Calculated properties

Ga1 Lu2 Ni3 in R-3m, no. 166 was studied in r²SCAN, where its density equals 10.84 g/cm3, its formation energy with respect to competing phases equals 24 meV per atom, its E_coh equals 4.79 eV per atom and its total DOS at the Fermi energy equals 0.55 per eV per atom.

Within r²SCAN, Li1 Nd1 O2 in Cmcm, no. 63 is found to have a density of 5.71 g/cm3.

Mn1 Si3 Ti4 in I4/mcm, no. 140 was studied in r²SCAN, where its density equals 4.73 g/cm3, its formation energy with respect to competing phases equals 12 meV per atom, its E_coh equals 5.24 eV per atom and its total DOS at the Fermi energy equals 0.62 per eV per atom.

Ge1 Nd1 P1 Th1 in I-4m2, no. 119 was studied in r2SCAN+rVV10, where its density equals 7.48 g/cm3 and its total DOS at the Fermi energy equals 0.219 per eV per atom.

InTaF6 in Fm-3m was studied in GGA-PBE, where its density equals 3.17 g/cm3, its formation energy with respect to competing phases equals -101 meV per atom and its E_coh equals 5.12 eV per atom.

C1 Cl1 Y1 in C2/m, no. 12 was studied in r2SCAN+rVV10, where its density equals 3.84 g/cm3, its formation energy with respect to competing phases equals 16 meV per atom, its E_coh equals 6.00 eV per atom and its total DOS at the Fermi energy equals 0.24 per eV per atom.

CsAsF6 in R-3m was studied in r²SCAN, where its density equals 3.81 g/cm3, its formation energy with respect to competing phases equals -287 meV per atom and its E_coh equals 3.77 eV per atom.

H6 K2 Pt1 in Fm-3m, no. 225 was studied in r²SCAN, where its density equals 3.47 g/cm3, its formation energy with respect to competing phases equals -102 meV per atom and its E_coh equals 2.86 eV per atom.

βII-Li2CoSiO4 was studied in r2SCAN+U, where its density equals 3.38 g/cm3 and its formation energy with respect to competing phases equals -31 meV per atom.

LaThPSe3 in P21/m was studied in r2SCAN+rVV10, where its density equals 7.21 g/cm3, its E_coh equals 5.60 eV per atom and its total DOS at the Fermi energy equals 0.005 per eV per atom.

Within GGA-PBE, Ni3 O12 Re2 Ru2 in C2/m, no. 12 is found to have a density of 7.83 g/cm3, a formation energy with respect to competing phases of 125 meV per atom, an E_coh of 5.35 eV per atom and a total DOS at the Fermi energy of 0.35 per eV per atom.

Within r²SCAN, Al2 Bi2 O9 V2 in Pbam, no. 55 is found to have a density of 6.17 g/cm3, a formation energy with respect to competing phases of 53 meV per atom, an E_coh of 5.54 eV per atom and a total DOS at the Fermi energy of 0.05 per eV per atom.

Au2 Ho1 Pd4 Tl1 in I4/mmm, no. 139 was studied in vdW-DF3-opt2, where its density equals 14.24 g/cm3, its formation energy with respect to competing phases equals 18 meV per atom and its total DOS at the Fermi energy equals 0.17 per eV per atom.

K4AgI2Cl in R-3m was studied in r2SCAN+rVV10, where its density equals 2.97 g/cm3, its formation energy with respect to competing phases equals 90 meV per atom and its E_coh equals 2.71 eV per atom.

Within r²SCAN, AgAuTe4 in P2/c is found to have a density of 7.67 g/cm3, a formation energy with respect to competing phases of -27 meV per atom and an E_coh of 2.64 eV per atom. As measured, AgAuTe4 (P2/c) has a density of 8.16 g/cm³ (sylvanite, from specific gravity).

Ca1 Li1 Sn1 in P-6m2, no. 187 was studied in GGA-PBE, where its density equals 3.64 g/cm3, its formation energy with respect to competing phases equals -8 meV per atom, its E_coh equals 2.80 eV per atom and its total DOS at the Fermi energy equals 0.37 per eV per atom.